[DD-RSH-CAM] cassiterite (tin dioxide), barium substitutional on tin (BaSn) (remark: the host's gap may be too wide): E(2+/0) - E_VBM = 1.55 eV, E_CBM - E(2+/0) = 2.59 eV, E(0/-) - E_VBM = 2.10 eV, E_CBM - E(0/-) = 2.05 eV, E(-/2-) - E_VBM = 2.60 eV, E_CBM - E(-/2-) = 1.54 eV
[HSE06 hybrid DFT] α-quartz silica, oxygen-oxygen pair (O(i)–O(i)), charge-state-specific ground-state geometry (remark: not checked against measurements): E(-/2-) - E_VBM = 5.23 eV, pressure derivative of the (-1/-2) level position above the valence-band maximum = -39 meV/GPa, pressure dependence of the (-1/-2) level depth below E_C, d(E_C − E_T)/dP = 144 meV/GPa
[dielectric-dependent range-separated hybrid r2SCAN] interstitial Te inside the layer in free-standing monolayer 2H-WTe2 (remark: the same atoms are lower as another defect; such values missed their lab check): E(+/0) - E_VBM = 0.67 eV, E_CBM - E(+/0) = 1.23 eV, vacuum-referenced (+1/0) charge transition level = -4.53 eV, E(0/-) - E_VBM = 1.59 eV, E_CBM - E(0/-) = 0.31 eV, vacuum-referenced (0/-1) charge transition level = -3.61 eV
[r2SCAN+rVV10] interstitial S inside the layer in free-standing monolayer WS2 (2H) under 2% biaxial tension (remark: the same atoms are lower as another defect; an unsure charge correction; such values missed their lab check): E(0/2-) - E_VBM = 1.97 eV, E_CBM - E(0/2-) = -0.50 eV, vacuum-referenced (0/-2) charge transition level = -3.84 eV
[HSEsol] m-hafnium oxide, tin substitutional on hafnium (SnHf), charge-state-specific ground-state geometry (remark: not checked against measurements): E(+/0) - E_VBM = 0.12 eV, pressure derivative of the (+1/0) level position above the valence-band maximum = 0 meV/GPa, pressure dependence of the (+1/0) level depth below E_C, d(E_C − E_T)/dP = 12 meV/GPa
[HSE06 hybrid DFT] 3C-silicon carbide (F-43m, no. 216), zinc substitutional on silicon (ZnSi), charge-state-specific ground-state geometry (remark: not checked against measurements): E(0/-) - E_VBM = 0.81 eV, pressure derivative of the (0/-1) level position above the valence-band maximum = 3 meV/GPa, pressure dependence of the (0/-1) level depth below E_C, d(E_C − E_T)/dP = -5 meV/GPa
[G0W0 from r2SCAN + r2SCAN relaxation energies] ordered inverse spinel zinc orthostannate (P4_122, no. 91), bismuth substitutional on zinc (BiZn), Wyckoff 4c, CN = 4 (O), d_avg = 1.99 Å (remark: spin-orbit coupling matters here, and is left out; the host's gap may be too narrow; not converged with the cell's size; not checked against measurements): E(2+/+) - E_VBM = 0.71 eV
[r2SCAN with HSE06 band edges] GaAl7N8 (Cm, no. 8), cobalt substitutional on aluminum (CoAl), atomically ordered alloy, substitution at the 2a Wyckoff site, 4 neighbouring N atoms, average site–N distance 1.90 Å (remark: less sure for a partly filled d or f shell; the host's gap may be too narrow; this method missed its lab check): E(2+/+) - E_VBM = 0.41 eV, E_CBM - E(2+/+) = 4.82 eV, E(+/0) - E_VBM = 1.08 eV, E_CBM - E(+/0) = 4.15 eV, E(0/-) - E_VBM = 2.39 eV, E_CBM - E(0/-) = 2.84 eV
[DD-r2SCAN] α-alumina, ruthenium substitutional on aluminum (RuAl), charge-state-specific ground-state geometry (remark: not checked against measurements): E(0/-) - E_VBM = 5.44 eV, pressure derivative of the (0/-1) level position above the valence-band maximum = 10 meV/GPa, pressure dependence of the (0/-1) level depth below E_C, d(E_C − E_T)/dP = 40 meV/GPa
[DD-RSH-CAM] rutile MgF2 (P42/mnm), P on Mg's site (remark: the host's gap may be too wide): E(3+/+) - E_VBM = 7.53 eV, E_CBM - E(3+/+) = 6.67 eV, E(+/0) - E_VBM = 9.98 eV, E_CBM - E(+/0) = 4.23 eV, E(0/-) - E_VBM = 10.42 eV, E_CBM - E(0/-) = 3.78 eV
[HISS] InGaZnO4 (IGZO) (P2/m, no. 10), hydrogen-tungsten pair (H(i)–W(In)), ordered-cation cell, In site, coordination number 6 (O), d_avg = 2.19 Å, M = 1 μB (q = +3), M = 2 μB (q = +2) (remark: the pair isn't bound at some charges; this method missed its lab check): E(3+/2+) - E_VBM = 2.84 eV, E_CBM - E(3+/2+) = 1.21 eV
[DD-r2SCAN] zinc-blende SiGe, selenium substitutional on silicon (SeSi), ordered compound, not a random alloy, M_tot(q = +2) = 0 μB, M_tot(q = +1) = 1 μB: E(2+/+) - E_VBM = 0.35 eV, E_CBM - E(2+/+) = 0.75 eV
[DD-PBE0 on r2SCAN geometries] interstitial Mo in a-SiN:H with 20 at.% H, averaged over cells with only the lowest-energy site of each counted (remark: not checked against measurements; the glass is a bond-switching model; the guest binds to a flaw of the glass in some cells): E(3+/2+) - E_VBM = 1.88 eV
[rev-vdW-DF2] substrate-free 1L 2H-MoTe2 with one Os adatom (remark: the same atoms are lower as another defect; such values missed their lab check): E(+/0) - E_VBM = -0.11 eV, E_CBM - E(+/0) = 1.22 eV, vacuum-referenced (+1/0) charge transition level = -5.19 eV, E(0/-) - E_VBM = 0.91 eV, E_CBM - E(0/-) = 0.19 eV, vacuum-referenced (0/-1) charge transition level = -4.17 eV
[r2SCAN meta-GGA] GaN (gallium nitride), sodium substitutional on gallium (NaGa), charge-state-specific ground-state geometry (remark: not checked against measurements): E(-/2-) - E_VBM = 0.90 eV, pressure derivative of the (-1/-2) level position above the valence-band maximum = 2 meV/GPa, pressure dependence of the (-1/-2) level depth below E_C, d(E_C − E_T)/dP = 33 meV/GPa
[DD-RSH-CAM] Al7BN8 (Cm, no. 8), beryllium substitutional on boron (BeB), chemically ordered alloy (remark: a lower state may be missing; a charge may not be stable; this method missed its lab check): E(+/0) - E_VBM = 0.00 eV, E_CBM - E(+/0) = 5.91 eV
[HISS] monoclinic ZrO2 (P21/c), Al on Zr's site, net spin 2 μB at charge +1 and 1 μB at charge 0 (remark: the same atoms are lower as another defect; the host itself traps this carrier about as well; this method missed its lab check): E(+/0) - E_VBM = 1.05 eV, E_CBM - E(+/0) = 5.08 eV
[r2SCAN with HSE06 band edges] alpha-AlF3 (R-3c), interstitial Ta (remark: a lower state may be missing; spin-orbit coupling matters here, and is left out; less sure for a partly filled d or f shell; an unsure finite-size correction; the host's gap may be too narrow): E(5+/4+) - E_VBM = 2.49 eV, E_CBM - E(5+/4+) = 8.02 eV, E(4+/3+) - E_VBM = 3.17 eV, E_CBM - E(4+/3+) = 7.34 eV, E(3+/2+) - E_VBM = 4.82 eV, E_CBM - E(3+/2+) = 5.70 eV
[DD-r2SCAN] β-gallium oxide (C2/m, no. 12), platinum substitutional on gallium (PtGa), at the Ga site with 6 O neighbors (average distance 2.00 Å), spin moment 1 μB in the 0 charge state and 0 μB in the -1 charge state: E(0/-) - E_VBM = 4.81 eV, E_CBM - E(0/-) = 0.73 eV
[DD-RSH-CAM] HfZrO4 (HZO) (P-1, no. 2), chromium substitutional on hafnium (CrHf), chemically ordered alloy (remark: less sure for a partly filled d or f shell; a charge may not be stable; this method missed its lab check): E(+/0) - E_VBM = 1.46 eV, E_CBM - E(+/0) = 5.06 eV, E(0/-) - E_VBM = 1.46 eV, E_CBM - E(0/-) = 5.06 eV
[r2SCAN+rVV10] substrate-free 1L 2H-MoS2 with one Zr adatom (remark: the same atoms are lower as another defect; such values missed their lab check): E(+/0) - E_VBM = 1.03 eV, E_CBM - E(+/0) = 0.74 eV, vacuum-referenced (+1/0) charge transition level = -5.13 eV, E(0/-) - E_VBM = 2.07 eV, E_CBM - E(0/-) = -0.31 eV, vacuum-referenced (0/-1) charge transition level = -4.09 eV
[HSE06 hybrid DFT] O on Se's site in free-standing monolayer SnSe (puckered) (remark: one charge is never the lowest in HSE06 (negative U); an unsure charge correction; such values missed their lab check): E(2+/+) - E_VBM = -0.01 eV, E_CBM - E(2+/+) = 1.61 eV, vacuum-referenced (+2/+1) charge transition level = -4.78 eV
[G0W0 from r2SCAN + r2SCAN relaxation energies] CuAu-ordered GaAlAs2 (P-4m2), C on Al's site, an ordered alloy (remark: not converged with the cell's size; not checked against measurements): E(+/0) - E_VBM = 1.40 eV, E(0/-) - E_VBM = 1.58 eV
[r2SCAN with HSE06 band edges] fluorite ceria, gallium substitutional on cerium (GaCe) (remark: r2SCAN misplaces the host's 4f levels; the host's gap may be too narrow; the carriers probably lie mostly on the host's atoms; this method missed its lab check): E(3+/2+) - E_VBM = 0.56 eV, E_CBM - E(3+/2+) = 3.07 eV, E(2+/+) - E_VBM = 0.98 eV, E_CBM - E(2+/+) = 2.65 eV, E(+/-) - E_VBM = 1.47 eV, E_CBM - E(+/-) = 2.16 eV